{"compound": "fluorinated monoclinic HfO2(-111), with 18.3 F per nm², then modified (O replaced by 2 F: 2.3 per nm²)", "system": "recoil ejection of HfF from the surface, single trajectory, 11.92 eV kick to the whole HfF group along the outward normal (4 Hf-F and 1 Hf-O surface bonds, Hf 2.01 Å below the topmost atom), 1.31 nm² surface cell at 0 K", "method": "r²SCAN molecular dynamics", "rise in potential energy 215.53 fs into the simulation [eV]": 9.43}
{"compound": "Cl-covered Si0.5Ge0.5(100) surface (2×1, 1 Cl on each dimer atom)", "system": "etch step (*Ge)2SiCl2 + Cl2(g) → (*Ge)SiCl3 + *GeCl (Cl2 breaking the Si-Ge back bond; once the site has reacted with 1 Cl2), central Si with r(Si–Cl) = 2.03, 2.09 Å and r(Si–Ge) = 2.37, 2.43 Å before reaction, scissile bond 2.43 Å, A_cell = 1.22 nm²", "method": "transition-state theory on HSE06-D3(BJ)//r²SCAN+rVV10", "remark": "r2SCAN+rVV10 missed its lab check on barriers; a lower path may exist; includes the strain of a crowded layer; one random arrangement of the alloy", "log₁₀ of the barrier-crossing rate (s⁻¹ per free site) from the gas phase at 25 °C and 1 Torr": -4.9, "log₁₀ of the barrier-crossing rate (s⁻¹ per free site) from the gas phase at 250 °C and 1 Torr": -1.9, "log₁₀ of the barrier-crossing rate (s⁻¹ per free site) from the gas phase at 600 °C and 1 Torr": -0.1, "log10 of the rate constant in s⁻¹ for reaction from the adsorbed state at 25 °C": 1.6, "log10 of the rate constant in s⁻¹ for reaction from the adsorbed state at 250 °C": 6.0}
{"compound": "dissociation of adsorbed Ni(CH2CHCH2)2 into adsorbed Ni(CH2CHCH2) and CH2CHCH2 on Si-terminated NiSi2(111) with 7.8 preadsorbed Cl atoms per nm²", "system": "supercell area of 1.15 nm²", "method": "optB88-vdW//rev-vdW-DF2", "remark": "the same calculation in rev-vdW-DF2 missed its lab check on clean surfaces' barriers; the surface itself rearranges; the layer rearranges into a higher form than its reference, and a lower one may exist", "transition-state energy referenced to the vapour-phase reactant [eV]": 0.26}
{"compound": "product complex of the gas-phase protolysis MoHCp(CO)3 + N2H4 → MoH(NH2NH)(CO)3 + CpH", "system": "S = 0", "method": "PBE0-D3(BJ)//ωB97X-D3(BJ)", "remark": "not checked against measurements", "ΔH(298 K) relative to separated reactants [kJ/mol]": 99.6}
{"compound": "amorphous Hf2Si2O5N2", "system": "one H2 molecule, at one cell's lowest site, centred 2.59 Å from the nearest atom of the undisturbed glass, closest contact H to Hf 2.58 Å, at rest", "method": "r²SCAN+rVV10", "remark": "a learned potential made the glass", "highest harmonic frequency of the guest (host atoms fixed) [cm^-1]": 4170, "guest harm. vib. freq. (2nd highest, glass fixed) [cm^-1]": 690, "3rd highest harmonic frequency from the guest-only partial Hessian [cm^-1]": 350, "4th largest harmonic wavenumber of the guest species with the host immobilized [cm^-1]": 340, "5th largest harmonic wavenumber of the guest species with the host immobilized [cm^-1]": 250, "6th largest harmonic wavenumber of the guest species with the host immobilized [cm^-1]": 190}
{"compound": "amorphous In-Ga-Zn-O (In:Ga:Zn = 2:3:1)", "system": "Ga atom (bonded to 5 O; 3.88 Å from the defect) at an O vacancy holding one H (charge +1; as H on metal; the missing O was bonded to 1 In, 1 Ga and 2 Zn; nearest metals Zn at 1.9 Å, Zn at 2.0 Å, Ga at 2.1 Å, In at 2.4 Å and In at 3.3 Å)", "method": "HSE06 on r²SCAN geometries", "remark": "such values missed their lab check; a learned potential made the glass; the sign means little, as η is near 1", "⁷¹Ga C_Q [MHz]": -11.1}
{"compound": "rhombohedral barium titanate", "space_group": "R3m, rhombohedral", "system": "magnesium dopant on a barium site", "method": "DFT-r2SCAN", "nearest-neighbor Mg-O distance (charge state +2) [Å]": 2.04, "off-center displacement of Mg (charge state +2) [Å]": 0.81, "nearest-neighbor Mg-O distance (charge state 0) [Å]": 2.06, "off-center displacement of Mg (charge state 0) [Å]": 1.02}
{"compound": "β-gallium oxide", "system": "tin dopant on a gallium site complexed with a carbon dopant on an oxygen site, charge +1, on the O site with 3 Ga at 1.84 to 1.94 Å and the Ga site with 6 O at 1.94 to 2.07 Å, atom: Ga with 3 O at 1.85 to 1.89 Å and 1 C at 1.94 Å, 1.9 Å from the defect", "method": "PBEsol ΔSCF on r²SCAN geometries", "remark": "such values missed their lab check, which had only other elements", "Ga 2p core-level shift relative to the same site in the perfect crystal [eV]": -0.12, "Ga 2p binding energy minus its site-averaged value in the defect-free lattice [eV]": -0.05}
{"compound": "amorphous GaZnO_x (Ga/Zn = 1/1)", "system": "Ga atom (bonded to 5 O; to 4 O without the defect; 3.86 Å from the defect) at interstitial H (charge -1; as a hydroxyl; nearest metals Ga at 2.5 Å, Zn at 2.6 Å, Zn at 2.7 Å, Ga at 2.7 Å and Ga at 3.6 Å)", "method": "LAK on r²SCAN geometries", "remark": "such values missed their lab check; a learned potential made the glass; metals trap two of the electrons; includes a lasting rearrangement of the glass", "⁷¹Ga C_Q [MHz]": 18.4}
{"compound": "amorphous GaZnO_x (Ga/Zn = 2/1)", "system": "O atom (bonded to 1 Ga and 3 Zn; 3.66 Å from the defect) at interstitial H (charge -1; as H on metal; nearest metals Ga at 1.6 Å, Ga at 2.7 Å, Zn at 2.8 Å, Zn at 3.0 Å and Ga at 3.0 Å)", "method": "DFT-r2SCAN", "remark": "not checked against measurements; a learned potential made the glass; usually not the lowest form at this charge; includes a lasting rearrangement of the glass; without the cell's charged background, about 0.2 eV higher per unit of positive charge; with the core hole its sign may differ", "O 1s BE shift (initial state only) vs. mean O BE of the defect-free film [eV]": 0.07, "initial-state O 1s core-level binding energy shift relative to the same atom in the defect-free structure [eV]": -0.27}
{"compound": "titanium disilicide", "space_group": "Cmcm, orthorhombic", "system": "boron interstitial migration, via kick-out of Si by B, along [010], the slowest diffusion direction", "method": "r²SCAN + harmonic transition-state theory", "remark": "not checked against measurements; one hop wasn't confirmed by a DFT saddle, so a barrier may be higher; most of the impurity would be trapped at vacancies, so a measured diffusivity would be lower; reaching this path from the most stable site may cost more", "base-10 logarithm of the diffusivity D (m²/s) at 100 °C": -27.5, "base-10 logarithm of the diffusivity D (m²/s) at 400 °C": -17.5, "base-10 logarithm of the diffusivity D (m²/s) at 800 °C": -12.9, "Arrhenius activation energy Ea of diffusion at 400 °C [eV]": 1.65, "log10 D0 (D0 in m²/s, T = 400 °C)": -5.1}
{"compound": "amorphous InZnO_x (In/Zn = 1/2)", "system": "In atom (bonded to 6 O; 2.71 Å from the defect) at interstitial H (charge +1; as a hydroxyl; nearest metals In at 2.5 Å, In at 2.5 Å, In at 2.6 Å, In at 2.7 Å and In at 3.5 Å)", "method": "DFT-r2SCAN", "remark": "not checked against measurements; a learned potential made the glass; includes a lasting rearrangement of the glass; without the cell's charged background, about 0.2 eV higher per unit of positive charge; with the core hole its sign may differ", "In 1s BE shift (initial state only) vs. mean In BE of the defect-free film [eV]": 0.33, "initial-state In 1s core-level binding energy shift relative to the same atom in the defect-free structure [eV]": 0.35}